Computed values

vdW-DF-C09 gives LiAlO2 (Aem2) (remark: doubtful: it includes the strain energy of another functional's geometry) an energy relative to the I$\bar{4}$2d ordering of 89.43 meV atom⁻¹.
HSE gives cadmium tin arsenide (CdSnAs$_2$) (Ama2) (remark: doubtful: it includes the strain energy of another functional's geometry) an energy relative to the I$\bar{4}$2d ordering of 39.76 meV atom⁻¹.
TM gives ordered GaAs$_{0.5}$Sb$_{0.5}$ (Amm2) (remark: doubtful: it includes the strain energy of another functional's geometry) an energy relative to the I$\bar{4}$2d ordering of 14.12 meV atom⁻¹.
PET-OMat-S (machine-learned potential) gives ordered Cd$_{0.5}$Zn$_{0.5}$Te (Pmm2) an energy relative to the I$\bar{4}$2d ordering of 6.604 meV atom⁻¹.
GGA-PBEsol predicts that ordered AlP$_{0.5}$Sb$_{0.5}$ (Fdd2) (ordered, space group I$\bar{4}$) has an energy relative to the I$\bar{4}$2d ordering of 0.000 meV atom⁻¹.
r²SCAN gives ordered Mg$_{0.5}$Zn$_{0.5}$Se (Pmm2) an energy relative to the I$\bar{4}$2d ordering of 4.337 meV atom⁻¹.
MS0 predicts that ordered MgS$_{0.5}$Te$_{0.5}$ (P$\bar{4}$m2) has an energy relative to the I$\bar{4}$2d ordering of 27.78 meV atom⁻¹.
GGA-PBEsol predicts that ordered Ga$_{0.5}$Al$_{0.5}$Bi (Ama2) has an energy relative to the I$\bar{4}$2d ordering of -0.809 meV atom⁻¹.
BEEF-vdW gives indium tin selenide (In$_2$SnSe) (Amm2) (remark: doubtful: it includes the strain energy of another functional's geometry) an energy relative to the I$\bar{4}$2d ordering of 33.11 meV atom⁻¹.
PET-OMat-S (machine-learned potential) gives silver aluminum selenide (AgAlSe$_2$) (Amm2) an energy relative to the I$\bar{4}$2d ordering of 131.7 meV atom⁻¹.
AM05 predicts that ZnGeP$_2$ (Pmn2$_1$) has an energy relative to the I$\bar{4}$2d ordering of 60.74 meV atom⁻¹.
LC-ωPBE gives intermetallic Hf$_2$Pt$_2$GaBi (Cm) (remark: doubtful: it includes the strain energy of another functional's geometry) an energy relative to the I$\bar{4}$2d ordering of -197.0 meV atom⁻¹.